{"compound": "Ra2Ag5CmS6", "space_group": "#12", "method": "r²SCAN", "nearest neighbours (Ag–S) [Å]": 2.40, "nearest neighbours (Cm–S) [Å]": 2.82, "nearest neighbours (Ra–S) [Å]": 3.26}
{"compound": "Na2CrF4", "space_group": "#14", "method": "r²SCAN+U", "electron mass (at 17° from [101]) [m_e]": 0.76, "electron mass (along b) [m_e]": 0.94, "electron mass (at 11° from [10−1]) [m_e]": 1.1}